First-principles data

| formula | case | method | Eckart tunneling factor at the highest transition state (100 °C) | Eckart tunneling factor at the highest transition state (200 °C) | Eckart tunneling factor at the highest transition state (300 °C) | Eckart tunneling factor at the highest transition state (400 °C) |
|---|---|---|---|---|---|---|
| the gas-phase reaction MoO2Br2 + B(OH)(OSiH3)2 → MoO(OB(OSiH3)2)(OH)Br2 | second reactant: a molecular model of boron's hydroxyl; surface modeled: silica | ωB97M-V//ωB97X-D3(BJ) | 2.2 | 1.6 | 1.4 | 1.3 |